Pd-Ni compound PdNi4 (I4/mmm); PET-OMat-S (machine-learned potential); bulk modulus: 193 GPa
Co-Ag-Al compound Co2AgAl4 (R-3m); optB86b-vdW (remark: doubtful: it includes the strain energy of another functional's geometry); E_form: -0.2 eV atom⁻¹